[r²SCAN with HSE06's shift] amorphous germanium-antimony-tellurium-selenium (19 at.% Ge, 28 at.% Sb, 32 at.% Te and 21 at.% Se) (remark: a learned potential made the glass): refractive index at 1550 nm = 4.509
[r²SCAN+rVV10] amorphous germanium-antimony-tellurium-selenium (30 at.% Ge, 8 at.% Sb, 27 at.% Te and 35 at.% Se) (remark: a learned potential made the glass; this method failed its lab check; its conductivities tend to be low): Allen-Feldman thermal conductivity at 300 K = 0.138 W/(m K), thermal diffusivity at 300 K = 0.109 mm²/s
[r²SCAN+rVV10] a-Ta-Hf-Zr-O (cation ratio Ta:Hf:Zr = 72:15:13) (remark: a learned potential made the glass): harmonic heat capacity (500 K) = 0.358 J/(g K), harmonic heat capacity (600 K) = 0.371 J/(g K)
[r²SCAN+rVV10] a-HZO (Hf:Zr = 57:43) (remark: a learned potential made the glass): density = 7.845 g/cm³, Young's modulus = 153.495 GPa, mean coordination of the cations = 6.590, mean bond length = 2.121 Å, formation energy = -3.705 eV/atom